Simulation summary

According to r²SCAN, pyrite-type magnesium dioxide has a shear modulus of 94 GPa and a Young's modulus of 231 GPa.
At the r2SCAN+rVV10 level, scheelite lithium yttrium tetrafluoride shows a shear modulus of 33 GPa and a Young's modulus of 89 GPa. Measurements on it find a shear modulus of 32 GPa and a Young's modulus of 75 GPa.
At the r²SCAN level, Ag₄Sr₁₂Te₁₅ (C2/m) shows a shear modulus of 13 GPa and a Young's modulus of 34 GPa.
According to r²SCAN, Cr₇NiN₈ (P4/mmm) has a shear modulus of 175 GPa and a Young's modulus of 431 GPa.
According to r²SCAN, Zr₂RbS₄ (P2₁/m) has a shear modulus of 21 GPa and a Young's modulus of 53 GPa.
At the r²SCAN level, GaFe₅Ge₂ (I4/mmm) shows a shear modulus of 59 GPa and a Young's modulus of 155 GPa.
According to r2SCAN+rVV10, Hg₄SrTeS₄ (C2) has a shear modulus of 15 GPa and a Young's modulus of 37 GPa.
According to r2SCAN+U, Ti₅Cu₂O₁₁ (P1) has a shear modulus of 36 GPa and a Young's modulus of 94 GPa.
At the r²SCAN level, Cd₃MgO₄ (R-3m) shows a shear modulus of 62 GPa and a Young's modulus of 164 GPa.
At the r²SCAN level, Ti5O2 (C2/c) shows a shear modulus of 89 GPa and a Young's modulus of 228 GPa.
According to r²SCAN, Pt₅BaSi (P4/mmm) has a shear modulus of 35 GPa and a Young's modulus of 98 GPa.
According to r²SCAN, GaPt₃Si₅ (Imm2) has a shear modulus of 37 GPa and a Young's modulus of 103 GPa.
At the r²SCAN level, TcTiGe (P-62m) shows a shear modulus of 108 GPa and a Young's modulus of 275 GPa.
According to r²SCAN, Al₁₃Ta₂Hf₂NaSi (P4/nmm) has a shear modulus of 80 GPa and a Young's modulus of 190 GPa.
According to r2SCAN+U, WCrMg₂O₆ (P1) has a shear modulus of 100 GPa and a Young's modulus of 257 GPa.
At the r2SCAN+rVV10 level, Sr₇Na₂O₈ (P-3m1) shows a shear modulus of 56 GPa and a Young's modulus of 140 GPa.
At the r2SCAN+rVV10 level, V₂Se₉ (C2/c) shows a shear modulus of 8 GPa and a Young's modulus of 22 GPa.
At the r²SCAN level, MoW₂N₃ (P4/mmm) shows a shear modulus of 232 GPa and a Young's modulus of 573 GPa.
According to r2SCAN+rVV10, Sn₅InBeMg₂Cu₁₁Te₂₀ (P1) has a shear modulus of 22 GPa and a Young's modulus of 59 GPa.
At the PBEsol level, AlMg₂CuSe₄ (I-42m) shows a shear modulus of 20 GPa and a Young's modulus of 53 GPa.
According to r²SCAN, Al₂PtLi (Fm-3m) has a shear modulus of 69 GPa and a Young's modulus of 177 GPa.
According to r²SCAN, PaNdO₄ (R-3m) has a shear modulus of 87 GPa and a Young's modulus of 228 GPa.
At the r²SCAN level, Bi₂Ta₂N (P-3m1) shows a shear modulus of 17 GPa and a Young's modulus of 45 GPa.
At the r2SCAN+rVV10 level, Be₂TeSe (Pna2₁) shows a shear modulus of 49 GPa and a Young's modulus of 119 GPa.